Computed values

Calculations on Nb3 W5 (space group P-4m2) with r²SCAN yield a ΔE_f of 0.17 eV per atom.
With MACE-MPA-0 (machine-learned potential), we obtain for Na3As-type Na3P a ΔE_f of -0.35 eV per atom. In experiments on Na3P (P63/mmc), the formation enthalpy is -32 kcal/mol (Na3As type).